DFT results

| crystal | symmetry | case | method | remark | result | experiment |
|---|---|---|---|---|---|---|
| hexagonal WSi2 | P6222 | In substituting for Si, 1 in 18 | WC | - | theoretical occupied-unoccupied gap 0.000 eV | - |
| BaBe3O4 | P-62c | Cl_O (5-fold site), substituted fraction x = 1/32 | DFT (PBE) | - | cell parameter a 4.693 Å; c-axis lattice parameter 9.477 Å; average distance from the dopant site to its 2 nearest neighbors 2.088 Å; relative variation of the volume per atom 2.657 % | - |
| KInTe2 | I4/mcm | (101)-oriented surface, 11.4 Å thick | HSE06@PBE | - | ionisation energy 5.27 eV | - |
| Ga4TeSeS2 | P3m1 | neutral S vacancy (site 1 of 2), 32-atom cell | hybrid DFT (HSE06) | - | theoretical largest spacing between adjacent energy levels near the Fermi level 0.399 eV; theoretical occupied-unoccupied gap 0.399 eV | - |
| alpha-cristobalite SiO2 | - | (001)-oriented surface, 8.6 Å thick | DFT-LDA | - | mean distance to the closest neighbouring atom 1.592 Å; slab thickness between the outermost nuclei 7.378 Å; closest atom–atom distance 1.522 Å | - |
| ZrO2 | Pca21 | (100) surface, 13.3 Å film | DFT (PBEsol) | - | ionisation energy 7.25 eV | - |
| KY2CuS4 | Cmcm | Pb_Cu, substituted fraction x = 1/4 | DFT (PBEsol) | doubtful | energy of substitution 3.14 eV | - |
| ZnSnSb2 | R3m | (11-20)-oriented surface, 4.4 Å thick | DFT (PBEsol) | - | surface energy σ 0.44 J m-2 | - |
| ordered Na0.25Li0.75H | Pm-3m | Hg_Na, substituted fraction x = 1/8 | DFT (PBE) | - | total spin moment per cell 1 Bohr magnetons; maximum spin magnetic moment on a single atom 0.262 Bohr magnetons | - |
| MoReS2Te2 | Imm2 | neutral Vac_Re, relative to the pure elements, supercell of 24 atoms | optB88-vdW | doubtful: it includes the strain energy of another functional's geometry | formation energy E_f 2.03 eV | - |
| Li2CuP | P63/mmc | Mg_Li, substituted fraction x = 1/16 | DFT (PBE) | - | energy of substitution 0.91 eV | - |
| monoclinic HfO2 | P21/c | (010) surface, 5.2 Å film | PBE0@PBE | - | theoretical VBM–CBM gap 4.20 eV | bulk HfO2 (monoclinic, P21/c): band gap = 6.0 eV (approximate) |